Calculated properties

At the PBEsol ΔSCF on HSE06 geometries level, an O atom (bonded to 3 Al at 1.75 to 2.05 Å; 2.9 Å from the defect's centre; 5.1 Å into the amorphous Al2O3 from the interface at the Ga face (0001) of GaN) at an O vacancy (charge 0; 3.6 Å into the amorphous Al2O3 from the interface at the Ga face (0001) of GaN) in a stack of GaN(0001) with an overlayer of Al₂O₃ (remark: atoms' shifts narrowly missed their lab check; one small model of the interface; the glass has partly ordered) shows a ΔE_B(O 1s) relative to the same atom in the defect-free system of -0.33 eV, an O 1s core-level shift in the initial-state approximation, with respect to the same atom in the absence of the defect of -0.14 eV and a final-state component of the O 1s CLS vs. the same atom in the defect-free cell of -0.19 eV. According to RPBE, atomic oxygen on the bare TiN(100) surface (0.86 adsorbates per nm²) (remark: the same calculation in r2SCAN+rVV10 missed its lab check; a bond of the surface opens) has a binding energy to the surface (negative if bound) of -5.82 eV and an E_ads (vs. ½ O₂) of -2.92 eV. At the scalar-relativistic r2SCAN level, an isolated pair of neutral Ti and La atoms (lowest electronic state found, positive if the La end is positive) shows an electric dipole moment μ(r = 0.7 Å) of -0.02 D, an electric dipole moment μ(r = 0.8 Å) of 1.52 D, an electric dipole moment μ(r = 0.9 Å) of 2.84 D, an electric dipole moment μ(r = 1 Å) of 3.06 D, an electric dipole moment μ(r = 1.1 Å) of 3.16 D and an electric dipole moment μ(r = 1.2 Å) of 1.59 D. At the r2SCAN+rVV10 level, Al:Hf₀.₅Zr₀.₅O₂, tetragonal P42/nmc, 6.25% cation-site substitution with 1.56% compensating and 1.56% additional uncompensated O-site vacancies (zero stress, one Hf₁₅Zr₁₅Al₂O₆₂ special quasirandom structure (SQS)) (remark: not checked against measurements) shows a min(a_pc, b_pc, c_pc) of 5.043 Å, an intermediate axis length of the pseudocubic unit cell of 5.046 Å and a long-axis lattice parameter of the pseudocubic cell of 5.171 Å. According to r2SCAN+rVV10, an unsupported (010) nanosheet comprising 4 cationic layers of m-HfO₂ (P21/c) (unpassivated) (remark: not checked against measurements; it may have no barrier to the lower form; only metastable) has a cation layer 1–2 spacing (surface layer = 1, avg. of both sides) of 2.587 Å and a cation layer 2–3 spacing (surface layer = 1, avg. of both sides) of 2.615 Å. At the DFT-r2SCAN level, a N_Si-Se_Si pair in silicon (charge 0, C3v symmetry, local vibrational mode: the only one, 2-fold degenerate) (remark: a nearby empty level may soften the modes too much) shows a Δω_harm (¹⁴N → ¹⁵N at the defect N) of -17.7 cm^-1. At the RPBE//rev-vdW-DF2 level, atomic Al adsorbed on Al-terminated NiAl(100) (surface cell area 1.0 nm²) (remark: not checked against measurements) shows an integral formation energy per adsorbate at 16.1 nm⁻², Al(s) reference of -0.12 eV. At the scalar-relativistic CCSD(T) level, the Zn–Os pair (neutral atoms, isolated) (lowest-energy state found, zero impact parameter, as a function of c.m. collision energy) (remark: not checked against measurements; lacks spin-orbit coupling, which matters here) shows a r_min at 1 eV of 2.033 Å, a r_min at 3 eV of 1.875 Å, a r_min at 10 eV of 1.632 Å, a r_min at 30 eV of 1.381 Å and a r_min at 100 eV of 1.108 Å. At the rev-vdW-DF2 level, substitutional O at a lattice site 3.9 Å below the stepped Ru(10-15) surface (O shifts off the site during geometry optimization) (remark: this method missed its lab check on pure metals) shows a formation energy of substitutional O on the Ru site relative to H₂O(g) − H₂(g) and Ru(s) of 3.61 eV. At the RPBE//rev-vdW-DF2 level, the reaction CH3C(CH3)NH2* → CH3C(CH3)NH* + H* on Rh(111) shows a forward activation barrier from the adsorbed reactant of 1.36 eV. According to r2SCAN with semicore states, a Ga atom (bonded to 4 O at 1.82 to 1.94 Å) in amorphous In-Ga-Zn oxide (In:Ga:Zn = 1:2:1) (defect-free, quenched sample 4) (remark: such values missed their lab check; a learned potential made the glass) has a ⁷¹Ga quadrupolar coupling constant C_Q of 18.9 MHz. At the PBEsol on rescaled r2SCAN geometries level, a free-standing (100) slab, 0.71 nm thick, of cobalt disilicide in Fm-3m (5 atomic layers, Si-terminated on both sides, ordered O adlayer of 7.1 atoms/nm² on the top surface, T = 300 K, transport along [001]) (remark: not checked against measurements) shows a Sharvin conductance per unit width with E_F shifted by -0.2 eV of 6.38 G₀/nm, a Sharvin conductance per unit width with E_F shifted by -0.1 eV of 6.34 G₀/nm, a Sharvin conductance per unit width with E_F shifted by +0.1 eV of 5.82 G₀/nm and a Sharvin conductance per unit width with E_F shifted by +0.2 eV of 5.76 G₀/nm.